Simulation summary

r²SCAN+rVV10 predicts that H-adsorbed Ir(100) (θ = 27.2 H/nm², initially adsorbate-free surface) (1.18 nm² cell) (remark: from a provisional projection) has a mean H-Ir ICOHP for added hydrogen bonded to 2 Ir of -2.16 eV and an average H–Ir ICOBI of added H atoms coordinated to 2 Ir of 0.30.